Calculated properties

formula & space group & case & method & remark & substitution energy [eV] \\
\hline
Zn6SeTe5 & No. 8 & gold-for-zinc substitution (AuZn) (site 3 of 6), 1 in 18 & r2SCAN & - & 1.81 \\
Zr2CuP & Amm2 & Mn substituting for Cu, 1 in 7 & PBEsol & doubtful: it relaxed to a cell whose proportions differ from the given one's by over 8% & 0.23 \\
HgCd5SeTe5 & No. 156 & gallium-for-mercury substitution (GaHg), 1 in 4 & PBEsol & - & 0.20 \\
Bi2SrO4 & No. 12 & palladium-for-bismuth substitution (PdBi) (site 2 of 2), 1 in 8 & optPBE-vdW & doubtful: it includes the strain energy of another functional's geometry & 2.71 \\
Ni8Ta & No. 139 & iron-for-nickel substitution (FeNi) (next to 11 Ni and 1 Ta), 1 in 24 & PBEsol & - & 0.07 \\
IrCa4O6 & No. 167 & vanadium-for-iridium substitution, 1 in 4 & PBEsol & - & -5.38 \\
CdSiSb2 & No. 122 & vanadium-for-silicon substitution, 1 in 8 & HSE06 & doubtful & 0.53 \\
ZnRb2Te2 & No. 72 & phosphorus-for-tellurium substitution (PTe), 1 in 12 & r²SCAN+rVV10 & doubtful: it includes the strain energy of another functional's geometry & 2.13 \\
YCuBC & P4/nmm & Ni substituting for Cu, 1 in 8 & optB88-vdW & doubtful: it includes the strain energy of another functional's geometry & -0.56 \\
NiCoSi & No. 62 & chromium-for-silicon substitution (CrSi), 1 in 8 & HSE06 & doubtful: it includes the strain energy of another functional's geometry & 3.68 \\
tetragonal IrV & - & ruthenium-for-vanadium substitution (Ru_V), 1 in 16 & PBEsol & - & 0.43 \\
Sn2Pb5Se7 & No. 12 & iodine-for-selenium substitution (ISe) (site 4 of 4), 1 in 14 & AM05 & doubtful: it includes the strain energy of another functional's geometry & 0.62 \\
Al3GaZn4La2 & No. 21 & hafnium-for-lanthanum substitution (HfLa), 1 in 6 & r2SCAN & doubtful & 2.31 \\
Sn6AgAu2Pd3 & No. 12 & gallium-for-tin substitution (GaSn) (next to 2 Ag, 1 Au and 3 Pd), 1 in 18 & PET-MAD-S 1.6 (machine-learned potential) & - & 0.04 \\
InRu3Sc4 & No. 123 & magnesium-for-scandium substitution (MgSc), 1 in 16 & r2SCAN & - & 1.18 \\
stannite-type HgCu2SiTe4 & - & gold-for-copper substitution (AuCu), 1 in 8 & PET-OMAD-S+D3(BJ) (machine-learned potential) & - & 0.37 \\